DFT results

Q: What does r²SCAN+rVV10 on r²SCAN geometries give for cleavage on the (211) plane of NbC in Fm-3m (a cut that shares one atomic plane's atoms between the two sides, with C outermost on one side and Nb on the other) (remark: not checked against measurements; may depend on the slab's thickness; r2SCAN probably overstates the clean faces' magnetism)?
A: The relaxed W_sep (1×1 cell, total for the two surfaces) is 6.42 J m-2.

Task: estimate the r²SCAN result for a Zn atom (neighbours O at 1.94, 1.96 and 1.97 Å; H at 1.74 Å; nearest metal Zn at 3.03 Å; 1.74 Å from the defect) at an O vacancy holding one H (charge +1; as H on metal; the missing O was bonded to 1 In and 3 Zn; nearest metals Zn at 1.9 Å, In at 2.1 Å, Zn at 2.3 Å, Zn at 2.8 Å and Zn at 3.2 Å) in non-crystalline In-Zn oxide of metal composition In:Zn = 1:3 (remark: not checked against measurements; a learned potential made the glass; without the cell's charged background, about 0.2 eV higher per unit of positive charge; with the core hole its sign may differ).
Answer: Zn 1s binding energy shift in the initial-state approximation, relative to the Zn mean in the pristine film 0.80 eV and initial-state ΔBE(Zn 1s) vs. the same atom without the defect 0.51 eV

Task: estimate the r²SCAN result for an In atom (bonded to 5 O; to 6 O without the defect; 2.42 Å from the defect) at an O vacancy (charge +2; the missing O was bonded to 2 In and 1 Zn; nearest metals In at 2.2 Å, Zn at 2.3 Å, In at 2.4 Å, Ga at 3.2 Å and In at 3.5 Å) in low-density non-crystalline InGaZnO4 (mass density 4.75 g/cm³) (remark: not checked against measurements; a learned potential made the glass; includes a lasting rearrangement of the glass; without the cell's charged background, about 0.2 eV higher per unit of positive charge; with the core hole its sign may differ).
Answer: In 1s binding energy shift in the initial-state approximation, relative to the In mean in the pristine film 0.08 eV and initial-state ΔBE(In 1s) vs. the same atom without the defect 0.28 eV

Task: estimate the HSE06-D3(BJ)//r²SCAN+rVV10 result for H2 adsorbed on amorphous HfO2 surface with 6.7 OH groups per nm² following the reaction MoOCl4 → MoOCl3* + Cl* (slab cell with a surface area of 1.19 nm²) (remark: not checked against measurements; one patch of a glass that a learned potential made; the precursor's own reaction is doubtful; the reference surface relaxed to a lower form).
Answer: molecular adsorption energy (negative if bound) -0.04 eV